Simulation summary

[MACE-MPA-0 (machine-learned potential)] SnSi4C5 [P3m1]: lowest optical phonon at the zone centre (negative if imaginary) = 91.02 cm⁻¹
[EAM (force field)] NiPdCo₂Fe₂ [Cm]: lowest optical phonon at the zone centre (negative if imaginary) = 126.2 cm⁻¹
[LDA] Si4GeSn3 [P2]: volume = 24.4 Å³ per atom
[LDA] Ge₂Ga₂Se₅ [P3̄m1]: volume = 21.0 Å³ per atom